DFT results

formula	system	functional	remark	reaction energy of the ligand's uptake [eV]
fluorinated monoclinic ZrO2(-111), with 18.0 F per nm²	reaction Zr* + F* + CH3COOH(g) → Zr(CH3COO)* + HF(g) at a top Zr atom (originally bonded to 6 F; already out on the surface, 6.4 Å from its lattice site), in a rebuilt form of the surface, 1.33 nm² cell	HSE06-D3(BJ)//r²SCAN+rVV10	not checked against measurements; the surface has many rebuilt forms, and lower ones may exist; the surface is metastable, as it has a lower form	-0.59
β-PbF2(111) surface	reaction Pb(acac)* + F* + Sn(acac)2(g) → Pb(acac)2* + SnF(acac)(g) at a top Pb atom (originally bonded to 7 F), 1.35 nm² surface cell	r²SCAN+rVV10	not checked against measurements; a state may be metastable; may include a rearrangement of the surface	0.06
CoCl2(10-14) with one added CoCl2 unit	reaction Co(hfac)* + Cl* + Hhfac(g) → Co(hfac)2* + HCl(g) at the added Co atom (originally bonded to 4 Cl), 1.49 nm² cell	r²SCAN+rVV10	not checked against measurements	-0.06
MgCl2(10-14)	reaction Mg* + Cl* + Hdmae(g) → Mg(dmae)* + HCl(g) (dmae = 2-dimethylaminoethoxide) at a top Mg atom (originally bonded to 5 Cl), 1.56 nm² cell	RPBE//r²SCAN+rVV10	not checked against measurements	0.00
β-ZrF4(100) with one ZrF4 adunit	reaction ZrI2* + F* + SiI4(g) → ZrI3* + SiFI3(g) at the added Zr atom (originally bonded to 6 F), 1.54 nm² surface cell	HSE06-D3(BJ)//r²SCAN+rVV10	not checked against measurements	-0.16
δ-ZnCl2(100)	reaction Zn(Me2amd)* + Cl* + H(Me2amd)(g) → Zn(Me2amd)2* + HCl(g) (Me2amd = N,N'-dimethylacetamidinate) at a top Zn atom (originally bonded to 4 Cl), 1.82 nm² cell	r²SCAN+rVV10	not checked against measurements; a state may be metastable	0.83
(001) surface of SnF4	reaction Sn(HCOO)3* + F* + HCOOH(g) → Sn(HCOO)4* + HF(g) at a top Sn atom (originally bonded to 6 F), 1.65 nm² surface cell	r²SCAN+rVV10	not checked against measurements; a state may be metastable	-0.18
ScF3(100) (5-fold-coordinated site)	reaction Sc(C2H5)2* + F* + C2H6(g) → Sc(C2H5)3* + HF(g) at a top Sc atom (originally bonded to 5 F), 1.62 nm² surface cell	RPBE//r²SCAN+rVV10	not checked against measurements; includes a rearrangement of the surface	3.77
clean CaO(100) surface	reaction CaCl2(py)* + pyridine(g) → CaCl2(py)2* (py = pyridine) at a top Ca atom (originally bonded to 5 O), 1.37 nm² surface cell	ωB97M-V//r²SCAN+rVV10	not checked against measurements; a state may be metastable; crowded by its periodic images	-0.13
(01-12) surface of GaF3 with one extra GaF3 unit	reaction Ga(C2H5)* + F* + Zn(C2H5)2(g) → Ga(C2H5)2* + ZnF(C2H5)(g) at the added Ga atom (originally bonded to 6 F), 2.01 nm² surface cell	HSE06-D3(BJ)//r²SCAN+rVV10	not checked against measurements	-0.21
(10-14) surface of MnCl2	reaction Mn(PF3)* + PF3(g) → Mn(PF3)2* at a top Mn atom (originally bonded to 5 Cl), 1.58 nm² surface cell	r²SCAN+rVV10	not checked against measurements; a state may be metastable	0.24
(10-14) surface of NiCl2 with one extra NiCl2 unit	reaction Ni* + DME(g) → Ni(DME)* (DME = 1,2-dimethoxyethane) at the added Ni atom (originally bonded to 4 Cl), 1.44 nm² surface cell	r²SCAN+rVV10	not checked against measurements	-1.74
adsorbate-free β-Ga2O3(010)	reaction Ga(hfac)* + Hhfac(g) → Ga(hfac)2* + H* (on O) at a top Ga atom (originally bonded to 3 O), 1.37 nm² surface cell	RPBE//r²SCAN+rVV10	not checked against measurements; a state may be metastable; crowded by its periodic images; the surface is metastable, as it has a lower form	-1.19
ZnF2(110)	reaction Zn(OiPr)* + F* + iPrOH(g) → Zn(OiPr)2* + HF(g) at a top Zn atom (originally bonded to 5 F), 1.65 nm² cell	r²SCAN+rVV10	not checked against measurements; a state may be metastable	0.55
fluorinated bixbyite Y2O3(111) with 3.1 F/nm²	reaction Y* + CO(g) → Y(CO)* at a top Y atom (originally bonded to 3 O and 3 F), 1.94 nm² surface cell	HSE06-D3(BJ)//r²SCAN+rVV10	not checked against measurements; a state may be metastable	-0.21
amorphous SiO2 with 1.4 free OH per nm²	reaction Si(hfac)3* + Hhfac(g) → Si(hfac)4* + H* (on O) at a top Si atom (originally bonded to 4 O), 1.45 nm² cell	ωB97M-V//r²SCAN+rVV10	not checked against measurements; a state is an ion pair, not a neutral adsorbed molecule; a state may be metastable; another Si also takes a fifth neighbour, which the equation doesn't show; crowded by its periodic images; one patch of a glass that a learned potential made; the site is in a strained three-membered ring; the surface is metastable, as it has a lower form	-0.04
(100) surface of LiF	reaction Li* + PEt3(g) → Li(PEt3)* at a top Li atom (originally bonded to 5 F), 1.18 nm² surface cell	ωB97M-V//r²SCAN+rVV10	not checked against measurements	-0.56
(10-10) surface of LaCl3	reaction La* + Cl* + CF3COOH(g) → La(CF3COO)* + HCl(g) at a top La atom (originally bonded to 8 Cl), 1.96 nm² surface cell	ωB97M-V//r²SCAN+rVV10	not checked against measurements	-0.39
clean bixbyite In2O3(111)	reaction InCl3(py)* + pyridine(g) → InCl3(py)2* (py = pyridine) at a top In atom (originally bonded to 5 O), 1.78 nm² surface cell	HSE06-D3(BJ)//r²SCAN+rVV10	not checked against measurements; a state may be metastable	-1.28
fluorinated α-Al2O3(0001) with 10.2 F/nm²	reaction Al(Me2amd)2* + F* + H(Me2amd)(g) → Al(Me2amd)3* + HF(g) (Me2amd = N,N'-dimethylacetamidinate) at a top Al atom (originally bonded to 3 F and 3 O), reconstructed surface, 1.37 nm² cell	RPBE//r²SCAN+rVV10	not checked against measurements; a state may be metastable; the surface has many rebuilt forms, and lower ones may exist	2.59
(111) surface of CaF2	reaction Ca(Me2amd)* + F* + H(Me2amd)(g) → Ca(Me2amd)2* + HF(g) (Me2amd = N,N'-dimethylacetamidinate) at a top Ca atom (originally bonded to 7 F), 1.52 nm² surface cell	HSE06-D3(BJ)//r²SCAN+rVV10	not checked against measurements; a state may be metastable	1.04
(111) surface of SrF2	reaction Sr* + en(g) → Sr(en)* (en = ethylenediamine) at a top Sr atom (originally bonded to 7 F), 1.29 nm² surface cell	rev-vdW-DF2//r²SCAN+rVV10	not checked against measurements	-0.80
α-PdCl2(110)	reaction Pd* + Cl* + HNMe2(g) → Pd(NMe2)* + HCl(g) at a top Pd atom (originally bonded to 4 Cl), 1.55 nm² surface cell	rev-vdW-DF2//r²SCAN+rVV10	not checked against measurements	-0.14
(111) surface of BaF2	reaction Ba(CO)* + CO(g) → Ba(CO)2* at a top Ba atom (originally bonded to 7 F), 1.48 nm² surface cell	HSE06-D3(BJ)//r²SCAN+rVV10	not checked against measurements; a state may be metastable	-0.13
fluorinated anatase TiO2(101), with 10.3 F per nm²	reaction TiH2* + F* + SiH4(g) → TiH3* + SiH3F(g) at a top Ti atom (originally bonded to 4 O and 2 F), 1.16 nm² cell	r²SCAN+rVV10	not checked against measurements; a state may be metastable	1.54
(110) surface of CoF2	reaction Co(acac)* + F* + Hacac(g) → Co(acac)2* + HF(g) at a top Co atom (originally bonded to 5 F), 1.25 nm² surface cell	RPBE//r²SCAN+rVV10	not checked against measurements; crowded by its periodic images; its electronic state is in doubt	1.97
β-ZrF4(100) surface	reaction Zr* + F* + Hacnac(g) → Zr(acnac)* + HF(g) (acnac = 4-iminopent-2-en-2-olate) at a top Zr atom (originally bonded to 6 F), 1.54 nm² surface cell	rev-vdW-DF2//r²SCAN+rVV10	not checked against measurements	-0.80
HfF4 (amorphous)	reaction Hf(OCH3)3* + F* + CH3OH(g) → Hf(OCH3)4* + HF(g) at a top Hf atom (originally bonded to 6 F), 1.39 nm² surface cell	r²SCAN+rVV10	not checked against measurements; a state may be metastable; one site of one small amorphous model	0.50
α-AlF3(01-12) at its sixfold site	reaction Al* + F* + C2H6(g) → Al(C2H5)* + HF(g) at a top Al atom (originally bonded to 6 F), 1.92 nm² cell	RPBE//r²SCAN+rVV10	not checked against measurements	2.22
CrF3(01-12) (5-fold-coordinated site)	reaction Cr(CH3)* + F* + CH4(g) → Cr(CH3)2* + HF(g) at a top Cr atom (originally bonded to 5 F), 1.27 nm² surface cell	r²SCAN+rVV10	not checked against measurements; a state may be metastable	2.29
(110) surface of CuCl	reaction Cu* + Cl* + CF3COOH(g) → Cu(CF3COO)* + HCl(g) at a top Cu atom (originally bonded to 3 Cl), 1.60 nm² surface cell	ωB97M-V//r²SCAN+rVV10	not checked against measurements; the whole slab distorted, so it may not be the real surface	0.87
(111) surface of CdF2	reaction CdCl* + F* + HCl(g) → CdCl2* + HF(g) at a top Cd atom (originally bonded to 7 F), 1.50 nm² surface cell	rev-vdW-DF2//r²SCAN+rVV10	not checked against measurements	-0.69